Compound & Symmetry & Theory & Atomic volume [Å3/atom] \\
\hline
TiMo$_{2}$ & P6$_{3}$/mmc, no. 194 & rMS-RPBEl & 16.8 \\
Sc$_{2}$CuGa$_{3}$ & P3m1, no. 156 & r2SCAN+D3(BJ)-ATM & 17.0 \\